First-principles data

Task: estimate the r²SCAN+D4 result for lithium bromide (Li2Br3) (R-3c, no. 167) (pressurized to 2 GPa).
Answer: calculated band gap 0.00 eV

Q: What does DFT-PBEsol give for zinc-blende aluminium phosphide (F-43m, no. 216) (+1.6% (111) biaxial strain)?
A: The directionally averaged hole effective mass (harmonic mean) is 0.342 m_e, the strain energy is 5.943 meV/atom and the average in-plane stress (σxx + σyy)/2 (tensile > 0) is 2.847 GPa.

Task: estimate the rev-vdW-DF2 result for Pb8SSe7 (Amm2, no. 38).
Answer: CBM effective mass 0.15 m_e

Q: What does DFT-r2SCAN give for GeSi4C5 (Cm, no. 8)?
A: The formation energy per atom is 0.31 eV per atom.

Task: estimate the SCAN result for PdTe2 (P-3m1).
Answer: DOS within ~0.2 eV of EF 0.445 states/eV per atom and mean magnitude of the group velocity on the Fermi surface 7.424 10⁵ m/s

Q: What does DFT-PBEsol give for Ta3Ir2Co6Al intermetallic (Cm, no. 8) (pressurized to 12 GPa)?
A: The cell volume per atom is 12.4 Å³/atom.

Task: estimate the DFT-PBE result for MgS (magnesium sulphide) (P6_3mc, no. 186).
Answer: directionally averaged hole effective mass (harmonic mean) 0.774 m_e

Task: estimate the DFT-PBEsol result for Ta5P6 (P63/mcm) (+0.75% biaxial strain in the (10-10) plane).
Answer: cell volume per atom 16.5 Å³/atom

Task: estimate the MACE-MPA-0 (machine-learned potential) result for GaAlO3 (R3).
Answer: formation energy per atom -2.51 eV per atom

Q: What does DFT-PBE give for magnesium cadmium zinc sulfide (MgCd2ZnS4) (Pmmm, no. 47)?
A: The cell parameter a is 3.788 Å, the length of lattice vector b is 5.356 Å, the c-axis length is 7.569 Å, the theoretical density is 4.788 g/cm^3, the ⟨dNN⟩ is 2.660 Å and the minimum first-shell distance around S is 2.641 Å.

Q: What does DFT-PBEsol give for lead tin titanium oxide (Pb2SnTiO6) (Amm2, no. 38) (+0.5% (001) biaxial strain)?
A: The largest Ti–ligand distance in the first coordination shell is 2.219 Å and the lattice strain perpendicular to the (001) planes is -0.737 %.

Q: What does RPBE give for a freestanding sheet of calcium lead iodide (CaPb3I8)?
A: The EA is 3.69 eV.